First-principles data

formula	case	functional	remark	result
SnO2 in the amorphous state	reaction Sn-O + H2 → Sn-H + H-O of one molecule with one Sn-O bond, at one 1.93 Å bond selected for low transition-state and product energies, attacked Sn coordinated by 5 O, leaving O by 2 Sn, Sn–O–Sn angle 128°	rev-vdW-DF2 on r2SCAN+rVV10 geometries	the same calculation in r2SCAN+rVV10 missed its lab check on reaction energies; a learned potential made the glass; the search is unsure in glasses with a metal; reducing the cations instead may be far more favourable; the attacked bond doesn't fully break	energy of the product minus that of the free molecule plus the empty glass -0.67 eV
surface site with coordination number 5 on α-AlF3(01-12)	ligand transfer F* + SiCl2(CH3)2 → Cl* + SiFCl(CH3)2, which hands Cl to a top Al atom (originally bonded to 5 F), lateral cell area of 1.92 nm²	rev-vdW-DF2//r2SCAN+rVV10	not checked against measurements; the ligand ends on another atom	ΔE_reaction, most strongly bound state found to noninteracting products 1.36 eV
loss of one H atom from adsorbed CH2CH2N(CH2)CH2 to the surface, forming CH2CHN(CH2)CH2* and H*, on Al-terminated Ni2Al3(10-11)	-	rev-vdW-DF2	not checked against measurements	surface reaction energy ΔE, each adsorbate in its own cell 0.09 eV
reaction MoCp2* → Mo(cyclo[CCHCHCHCH])(Cp)* + H* on Mo(111)	-	rev-vdW-DF2	this method puts whole depositions too far uphill; an adsorbate's ring lies on the surface, and has nearly left its metal	surface reaction energy ΔE, each adsorbate in its own cell -0.33 eV
β-Si3N4(0001) surface with 6.0 F atoms and 6.0 NH groups per nm²	etch step (*N)2SiF2 + FNO(g) → (*N)SiF3 + *N(NO) (FNO breaking the Si-N back bond; once the site has reacted with 1 HF; the site also has a dative bond to *NH2), periodic slab with a lateral area of 1.50 nm²	rev-vdW-DF2//r2SCAN+rVV10	not checked against measurements; other bonds change too	product energy relative to the separated reactants at the best site found -0.56 eV
loss of one H atom from adsorbed NH2N to the Pt(111) surface, leaving NHN* and H*	-	RPBE//rev-vdW-DF2	not checked against measurements	surface reaction energy ΔE, each adsorbate in its own cell 0.03 eV
Si(100)-(2×1), with one Cl on each dimer atom	etch step (*Si)SiCl3 + Br(g) → *Si• + SiBrCl3(g) (Br• breaking the last Si-Si back bond; once the site has reacted with 2 Cl2), 1.18 nm² cell	HSE06-D3(BJ)//r2SCAN+rVV10	not checked against measurements; includes the strain of a crowded layer; its electronic state is in doubt; without the halogen atom's spin-orbit coupling	energy of reaction from the isolated reactants to the adsorbed products, without desorption -3.99 eV
reaction [CH3][N]1[SiH]2[N]([CH3])[C]12[CH3]* → cyclo[C(CH3)N(CH3)SiHN(CH3)]* on Ni/Si-terminated NiSi(010) (axes b < a < c)	-	rev-vdW-DF2	not checked against measurements; a pose with a barely broken bond is lower	surface reaction energy ΔE, each adsorbate in its own cell -0.13 eV
4H-SiC(0001), with one H on each top Si atom	etch step (*C)3Si• + SF4(g) → (*C)3SiF + SF3(g) (the dangling bond taking F from SF4), 0.98 nm² cell	HSE06-D3(BJ)//r2SCAN+rVV10 with a ωB97M-V cluster correction	not checked against measurements; a structure isn't fully relaxed; on the hexagonally stacked one of this polytype's two terraces	relative energy of the separated products (separated reactants = 0) -2.67 eV; E_des of the gaseous product 0.26 eV
reaction Ni(tmeda)(C2H5)Cl* → Ni(tmeda)Cl* + C2H5* on Al-terminated NiAl(100)	tmeda: tetramethylethylenediamine	r2SCAN+rVV10//rev-vdW-DF2	this method puts whole depositions too far uphill; a bond is so stretched that an adsorbate may be little more than its pieces; a pose with a barely broken bond is lower	surface reaction energy ΔE, each adsorbate in its own cell -2.70 eV
bare anatase TiO2(001)	etch step SF4(g) → F (on 1 Ti) + SF3 (on 1 O), with the surface's Ti-O parted (SF4 breaking its S-F bond), 1.28 nm² cell	RPBE//r2SCAN+rVV10	not checked against measurements; the surface is metastable, as it has a lower form	reaction energy referenced to the separated reactants -1.47 eV
the reaction Hf(NH3)Cl2* → Hf(NH3)Cl* + Cl* on Hf/N-terminated HfN(100)	-	r2SCAN+rVV10//rev-vdW-DF2	this method puts whole depositions too far uphill	surface reaction energy ΔE, each adsorbate in its own cell 0.73 eV
otherwise clean GaN(10-10)	reaction H* + H* → H2(g) (recombinative desorption) at two bonded surface atoms (Sc-H and N-H), 1.32 nm² cell	HSE06-D3(BJ)//r2SCAN+rVV10	not checked against measurements	ΔE_rxn (separated products) 1.04 eV; energy change of reaction up to the adsorbed products 0.75 eV; energy required to desorb the gaseous product 0.29 eV
reaction Ir(CH2CHCH2)(CO)3* + H* → Ir(CO)3* + CH3CHCH2* on the Ir(100) surface	-	optB88-vdW//rev-vdW-DF2	this method puts whole depositions too far uphill	surface reaction energy ΔE, each adsorbate in its own cell -0.01 eV
elementary step MoF6* + SiH3* → MoF5* + SiH3F* on Si-terminated Mo5Si3(110)	-	r2SCAN+rVV10//rev-vdW-DF2	this method puts whole depositions too far uphill	surface reaction energy ΔE, each adsorbate in its own cell -1.10 eV
the reaction CH3OH* → CH2OH* + H* on Al/Cu-terminated η2-CuAl(001) (axes b < c < a)	-	optB88-vdW//rev-vdW-DF2	not checked against measurements	surface reaction energy ΔE, each adsorbate in its own cell -0.17 eV
the reaction HfI4* + Si* → HfI3* + SiI* on Si-terminated HfSi(210) (axes b < c < a)	-	rev-vdW-DF2	this method puts whole depositions too far uphill	surface reaction energy ΔE, each adsorbate in its own cell 0.39 eV
the reaction Mo(PF3)* → Mo* + PF3* on Si-terminated hexagonal MoSi2(10-11)	-	RPBE//rev-vdW-DF2	this method puts whole depositions too far uphill	surface reaction energy ΔE, each adsorbate in its own cell 0.48 eV
glassy SiO_x at x = 1.75 (Si40O70 structural model)	reaction Si-Si + HCl → Si-Cl + H-Si of one molecule with one Si-Si bond, for a typical Si–Si bond of 2.29 Å, with 3 O and 1 Si neighbors on the attacked atom and 3 O and 1 Si on the leaving atom, whose other bonds make angles of 108°, 109° and 111° with this bond	r2SCAN on r2SCAN+rVV10 geometries	the same calculation in r2SCAN+rVV10 missed its lab check on reaction energies; the glass is a bond-switching model	energy of the product minus that of the free molecule plus the empty glass 0.72 eV
otherwise clean GaP(110) surface	reaction SH* → S* + H* (decomposition of an adsorbed fragment; the group's H moves to a surface P atom that is three or more bonds from its site, and its S atom bonds to a surface Ga atom that is two bonds from its site) at two bonded surface atoms (Ga-SH and P-H), periodic cell with a 1.25 nm² cross section	RPBE//r2SCAN+rVV10	not checked against measurements	reaction energy (E_products − E_reactants) 0.71 eV; reaction energy (to the product, at the best site found) 0.46 eV
hydroxylated (111) surface of bixbyite-type Y2O3, bearing 3.1 bridging OH groups per square nanometre	reaction O-H* + O-Y(C5H5)2* → (O)2Y(C5H5)* + CpH (later ligand exchange; following O-H* + YCp3 → O-Y(C5H5)2* + CpH; the grafted Y is bonded to one O and one OH of the surface), 1.94 nm² slab cell	rev-vdW-DF2//r2SCAN+rVV10	not checked against measurements	ΔE_rxn (separated products) 1.30 eV; reaction energy to separated products at the most favourable site found 1.19 eV; energy change of reaction up to the adsorbed products 1.49 eV
clean W(110)	reaction Me* → CH2* + H* (ligand's decomposition on a metal; following CH4 → Me* + H), 1.13 nm² slab cell	rev-vdW-DF2//r2SCAN+rVV10	not checked against measurements	E_rxn -0.29 eV; reaction energy to the product at the most stable site found -0.40 eV
CaMgSi2O6 in the amorphous state	reaction Ca-O + HF → Ca-F + H-O of one molecule with one Ca-O bond, site: one bond selected for low TS energy, length: 2.31 Å, attacked Ca neighbours: 6 O, leaving O neighbours: 1 Si + 2 Ca, angles to the bond at O: 108°, 132°	rev-vdW-DF2 on r2SCAN+rVV10 geometries	the same calculation in r2SCAN+rVV10 missed its lab check on reaction energies; a learned potential made the glass; other bonds change too; the search is unsure in glasses with a metal; the molecule falls apart with no barrier; the attacked bond doesn't fully break	energy of the product minus that of the free molecule plus the empty glass -1.44 eV
surface reaction C6H6* → CHCHCHCHCHCH* over Rh(100)	-	r2SCAN+rVV10//rev-vdW-DF2	not checked against measurements	surface reaction energy ΔE, each adsorbate in its own cell 0.73 eV
the reaction AlClI* → AlCl* + I* on Al/Cu-terminated θ-CuAl2(101)	-	r2SCAN+rVV10//rev-vdW-DF2	this method puts whole depositions too far uphill	surface reaction energy ΔE, each adsorbate in its own cell -0.30 eV
amorphous SiO2 with 4.1 OH/nm²	reaction O-H* + O-NbF4* → (O)2NbF3* + HF (later ligand exchange; following O-H* + NbF5 → O-NbF4* + HF; the grafted Nb is bonded to one O and one OH of the surface), 1.45 nm² slab cell	RPBE//r2SCAN+rVV10	not checked against measurements; one patch of a glass that a learned potential made	ΔE_rxn (separated products) 0.96 eV; reaction energy to separated products at the most favourable site found 1.14 eV; energy change of reaction up to the adsorbed products 0.99 eV; energy required to desorb the gaseous product -0.03 eV
the reaction cyclo[C(CH3)(SiI)CHCHCHCH]* → (MeCp)* + SiI* on Sc/Si-terminated ScSi(010) (axes c < a < b)	-	optB88-vdW//rev-vdW-DF2	not checked against measurements	surface reaction energy ΔE, each adsorbate in its own cell -3.16 eV
reaction Al(N(CH3)2)2Br* → Al(N(CH3)2)Br* + N(CH3)2* on Al-terminated D023-ZrAl3(110)	-	rev-vdW-DF2	this method puts whole depositions too far uphill	surface reaction energy ΔE, each adsorbate in its own cell -0.34 eV
bare p(2×2)-reconstructed Si0.5Ge0.5(100) with buckled dimers	etch step (*Ge)(*GeF)(*Si)SiF → the surface without it + SiF2(g) (SiF2 leaving, with its neighbour's F; once the site has reacted with 1 F2), periodic slab with a lateral area of 1.22 nm²	r2SCAN+rVV10	this method missed its lab check on desorption; for the first to leave a perfect terrace; one random arrangement of the alloy	ΔE_rxn (to separated products) 3.33 eV; E_des of the gaseous product 0.68 eV
hydroxylated β-phase Ga2O3(010) surface, with terminal and bridging OH densities of 5.8 and 5.8 nm⁻²	reaction O-H* + SiCl4 → O-SiCl3* + HCl (first ligand exchange), periodic cell with a 1.37 nm² cross section	rev-vdW-DF2//r2SCAN+rVV10	not checked against measurements	ΔE from infinitely separated reactants to infinitely separated products -0.59 eV; reaction energy ΔE at the best site sampled, with reactants and products at infinite separation -0.66 eV; E(adsorbed products before desorption) − E(separated reactants) -0.97 eV; ΔE_des (gaseous product) 0.39 eV
AlF3* → AlF2* + F* on Al/Ru-terminated RuAl(110)	-	r2SCAN+rVV10//rev-vdW-DF2	this method puts whole depositions too far uphill; the slab's lower magnetic state isn't used	surface reaction energy ΔE, each adsorbate in its own cell 0.55 eV
the reaction Ru(dmbd)(CO)3* + O* → Ru(dmbd)(CO)2* + CO2* on Ru(10-15)	dmbd: 2,3-dimethylbutadiene	r2SCAN+rVV10//rev-vdW-DF2	this method puts whole depositions too far uphill; a bond is so stretched that an adsorbate may be little more than its pieces	surface reaction energy ΔE, each adsorbate in its own cell -0.21 eV